DFT results

Calculations on KCo7AlAs24 (R3) with r²SCAN yield a D_calc of 6.55 g cm⁻³, an E_hull (compound itself excluded from the hull) of 66 meV atom⁻¹, an energy of cohesion of 3.48 eV/atom and a density of states at the Fermi energy of 0.22 per eV per atom.